| Compound | Theory | Energy change on exchange with a surface atom [eV] |
|---|---|---|
| a single Au adatom on Al(100) | r2SCAN+rVV10 | 0.252 |